Calculated properties

rhombohedral NPZnZr (space group R-3m, no. 166) was studied in r²SCAN + spin-orbit coupling, where its valence-band spin-splitting energy equals 0.00 meV, its valence-band linear Rashba/Dresselhaus spin-splitting coefficient equals 0.00 eV Å, its conduction-band spin splitting equals 0.00 meV and its spin-splitting coefficient αCB equals 0.00 eV Å. Within r²SCAN+rVV10, BaRuCl6 (space group C2/c) is found to have an E_above_hull of 0.0 meV atom⁻¹, an E_coh per atom of 3.75 eV atom⁻¹ and a calculated density of 3.53 g/cm3. triclinic BrHoMoO4 (space group P-1, no. 2) was studied in r²SCAN shifted to the HSE06 gap (remark: 4f levels left out), where its E_onset (direct absorption, α = 1/μm) equals 3.90 eV, its theoretical blueshift of the absorption onset from the bandgap equals 0.91 eV, its E_onset (direct absorption, α = 10/μm) equals 4.38 eV, its direct absorption coefficient at 589 nm equals 0.00 per μm and its limiting efficiency of a 0.5-micrometre-thick solar cell based on the direct absorption spectrum equals 0.5 %. Within r²SCAN+rVV10 shifted to the HSE06 gap, Rb2Nd2PaS6 (space group C2/m) (remark: 4f levels left out) is found to have a theoretical blueshift of the absorption onset from the bandgap of 0.06 eV, an E_onset (direct absorption, α = 10/μm) of 2.10 eV, a direct absorption coefficient at 589 nm of 10 per μm and a limiting efficiency of a 0.5-micrometre-thick solar cell based on the direct absorption spectrum of 21.0 %. monoclinic Br2F3Pu2 (space group C2/m, no. 12) was studied in r²SCAN+U, where its E_above_hull equals 37 meV atom⁻¹ and its calculated density equals 8.31 g/cm3. trigonal Cs2IrO6Pd (space group P-3m1, no. 164) was studied in r²SCAN, where its total magnetic moment per atom equals 0.00 μB per atom. triclinic AgO8ScW2 (space group P1, no. 1) was studied in r²SCAN, where its 4d-projected electron count per Ag site in the occupied bands equals 9.8, its occupied Ag 4d band centre relative to the VBM equals -1.57 eV, its 3d-projected electron count per Sc site in the occupied bands equals 1.1, its occupied Sc 3d band centre relative to the VBM equals -4.45 eV, its 5d-projected electron count per W site in the occupied bands equals 3.1 and its occupied W 5d band centre relative to the VBM equals -5.55 eV. tetragonal As2Rh5Y2 (space group P4/mmm, no. 123) was studied in r²SCAN, where its plasma frequency equals 3.20 eV, its Fermi-surface rms average of vF equals 3.74 ×10⁵ m/s, its ρλ equals 20.9 ×10⁻¹⁶ Ω m², its smallest intraband plasma frequency equals 3.06 eV, its largest principal value of ωp equals 3.27 eV and its ρ × λ (best axis) equals 19.1 ×10⁻¹⁶ Ω m².